Simulation summary

GaScMgS₄ (#62) by r2SCAN + spin-orbit coupling → energy separation of the spin-split valence bands 0.00 meV, valence-band spin-splitting coefficient α 0.00 eV Å, conduction band spin-splitting energy 0.00 meV, k-linear conduction-band spin-splitting coefficient 0.00 eV Å
CsNaB₂H₈ (#166) by r2SCAN + spin-orbit coupling → energy separation of the spin-split valence bands 0.00 meV, valence-band spin-splitting coefficient α 0.00 eV Å, conduction band spin-splitting energy 0.00 meV, k-linear conduction-band spin-splitting coefficient 0.00 eV Å